According to r²SCAN, ZnLa₂O₂ [I4/mmm] (remark: metallic, and in good metals electrons carry most of the heat) has an electronic part of the thermal conductivity at 300 K derived from the electrical resistivity via the W–F law of 11 W/mK, a K/G of 2.60, a longitudinal acoustic velocity of 3.90 km s⁻¹, a shear wave velocity of 1.96 km s⁻¹, a Debye velocity of 2.20 km s⁻¹, a θ_Debye of 234 K and a minimum lattice thermal conductivity κ_min of 0.56 W/mK. According to r²SCAN, CoSi2 [Cmce] (remark: metallic, and in good metals electrons carry most of the heat) has an electronic part of the thermal conductivity at 300 K derived from the electrical resistivity via the W–F law of 85 W/mK, a K/G of 1.67, a longitudinal acoustic velocity of 8.27 km s⁻¹, a shear wave velocity of 4.77 km s⁻¹, a Debye velocity of 5.30 km s⁻¹, a θ_Debye of 685 K and a minimum lattice thermal conductivity κ_min of 1.9 W/mK. Experimentally, CoSi2 (Fm-3m) has a Debye temperature of 520 K (calorimetric, low-temperature specific heat).